First-principles data

compound & system & method & remark & quadrupole coupling C_Q of ¹⁷O [MHz] \\
\hline
amorphous InGaZnO4 of low density (4.75 g/cm³) & O atom (bonded to 3 In and 1 Zn; 2.90 Å from the defect) at an O vacancy (charge 0; the missing O was bonded to 2 In and 1 Ga; nearest metals In at 1.5 Å, Ga at 1.9 Å, Zn at 3.0 Å, In at 3.1 Å and Ga at 3.4 Å) & LAK on r2SCAN geometries & such values missed their lab check; a learned potential made the glass; includes a lasting rearrangement of the glass; the sign means little, as η is near 1 & 2.25 \\